DFT results

Q: What does DFT-PBEsol give for tetragonal Hf3Zn2 in P4/mmm?
A: The formation energy is -0.2 eV/atom.

Q: What does DFT-r2SCAN give for HfZr2TiN4 in P4mm?
A: The formation energy is -1.9 eV/atom.

Q: What does DFT-PBEsol give for Cu3Nb2O8 in P-1 (remark: not the ground state)?
A: The formation energy is -1.7 eV/atom.

Task: estimate the DFT-HSE06 result for BaAgBi in P-6m2 (remark: doubtful: it includes the strain energy of another functional's geometry).
Answer: formation energy -0.8 eV/atom

Task: estimate the PET-OMat-S (machine-learned potential) result for TaMo2C in P63/mmc.
Answer: formation energy -0.1 eV/atom

Task: estimate the rev-vdW-DF2 result for Ta2Se8ICl in P1.
Answer: formation energy -0.5 eV/atom

Q: What does DFT (LDA) give for tetragonal TaMn2Ge in P4/mmm (remark: doubtful: it includes the strain energy of another functional's geometry)?
A: The formation energy is -0.2 eV/atom.

Task: estimate the DFT-HSE06 result for monoclinic BaSr3Mg2Si4O14 in Cm.
Answer: formation energy -3.1 eV/atom

Q: What does DFT-PBEsol give for triclinic Ti4FeCoIn2 in P-1?
A: The formation energy is -0.3 eV/atom.

Task: estimate the RPA@r2SCAN result for tetragonal Na2GaAlO4 in I-4 (remark: doubtful: it includes the strain energy of another functional's geometry).
Answer: formation energy -2.5 eV/atom

Task: estimate the PET-OMAD-S (machine-learned potential) result for trigonal Ba2YS3 in P-3m1.
Answer: formation energy -2.1 eV/atom

Task: estimate the DFT-r2SCAN result for FrCuO in Cmcm.
Answer: formation energy -1.0 eV/atom

Task: estimate the PET-OMat-S (machine-learned potential) result for monoclinic NiPd3Au3Al in C2/c.
Answer: formation energy -0.3 eV/atom

Task: estimate the DFT-r2SCAN result for CdZn2S2Se in P63mc.
Answer: formation energy -0.9 eV/atom

Task: estimate the DFT-r2SCAN result for Ti10Sn7 in P-31m.
Answer: formation energy -0.4 eV/atom

Task: estimate the DFT-HSE06 result for CdSbTe2Cl in C2/m.
Answer: formation energy -0.5 eV/atom